Computed values

r2SCAN meta-GGA gives La on Al's site next to La on Al's site in alpha-Al2O3 (space group R-3c) (charge 0) a Bader charge of O (one atom 4.2 Å from the defect's centre) of -1.62 e, a Bader charge of O (one atom 4.4 Å from the defect's centre) of -1.67 e and a Bader charge of Al (one atom 5.1 Å from the defect's centre) of 2.51 e.
r²SCAN on r²SCAN+rVV10 geometries predicts that a surface O atom (bonded to 2 Si, and to Hf of the adsorbate; 1.4 Å below the adsorbate-free surface's top heavy atom) beside intact adsorbed HfCl4 on α-cristobalite SiO2(101) with 4.9 NH2 per nm² (coverage 0.61 per nm²) (remark: one of several forms of this termination; the surface is metastable, as it has a lower form) has a Bader charge of O (ground state) of -1.61 e and a Bader charge of O (with the core hole, counting its charge) of -0.92 e.